Calculated properties

transition structure of the aqueous acid hydrolysis (H3O⁺) of Al-N in the AlF2(H2O)-NHAl(OH)2(H2O) model cluster of AlN, 3 further explicit waters, etchant at 1 mol/L, hydrolysis; at this point: Al-N breaks by B3LYP-D4/C-PCM → Al-N distance (bond to the leaving group) 3.263 Å, magnitude of the imaginary frequency 66 cm-1
first transition state for Al–N bond cleavage in Al(NH2)2(NH3)-NHAl(NH2)2(NH3) (AlN cluster model) by H3PO4 in water, 3 further explicit waters, etchant at 1 mol/L, a path on which the metal first binds the new group; at this point: Al-O forms by B3LYP-D4/C-PCM → Al-N distance (bond to the leaving group) 1.938 Å, magnitude of the imaginary frequency 81 cm-1, Al-O distance (forming bond) 2.971 Å, angle between the forming bond and the bond to the leaving group 76 degrees
product complex of the gas-phase ligand exchange Rh(Me-amd)(CO)2 + Al(CH3)3 → Rh(CH3)(CO)2 + Al(Me-amd)(CH3)2, singlet; Me-amd: N,N'-dimethylacetamidinate by ωB97X-D3(BJ) → Al-N distance (bond that the reaction forms) 1.91 Å, Al-N Mayer bond order (bond that the reaction forms) 0.69
the product complex of the gas-phase ligand exchange Sb(N(CH3)2)3 + AlCl3 → Sb(N(CH3)2)2Cl + Al(N(CH3)2)Cl2, singlet by ωB97X-D3(BJ) → Al-N distance (bond that the reaction forms) 1.86 Å, Al-N Mayer bond order (bond that the reaction forms) 0.83